Calculations on ordered Ta0.5Nb0.5N (No. 6) (uniaxial strain ε = -1% along [100]) with rev-vdW-DF2 yield a computed band gap of 0.0 eV.
With PBE+D3(BJ), we obtain for 1T-NbSe2 (P-3m1) (-3% biaxial strain in the (0001) plane) a computed band gap of 0.0 eV. As measured, unstrained NbSe2 (P63/mmc) has a band gap of 0 eV (a metal, no gap).